{"compound": "RhSnTe", "space_group": "P21/c, #14", "system": "300 K", "method": "DFT-r2SCAN", "median phonon MFP for thermal transport [nm]": 78, "v_median of heat-carrying phonons [km/s]": 2.2, "median lifetime of heat-carrying phonons [ps]": 31}
{"compound": "ScIn2VO6", "space_group": "R3", "system": "at 600 K", "method": "r2SCAN+U", "median phonon MFP for thermal transport [nm]": 17, "v_median of heat-carrying phonons [km/s]": 3.3, "median lifetime of heat-carrying phonons [ps]": 4.4}